Simulation summary

C at the asymmetric 52.2° grain boundary (3 -4 0)/(2 -11 10) (Σ75) in fcc Cu (lowest arrangement found, 4.17 solute atoms per nm²) was studied in r2SCAN (remark: the solute changed the boundary's structure; a lower structure may exist), where its minimum C-Cu distance equals 1.97 Å, its mean Bader charge on solute C equals -0.66 e and its mean Voronoi cell volume of solute C equals 7.7 Å³.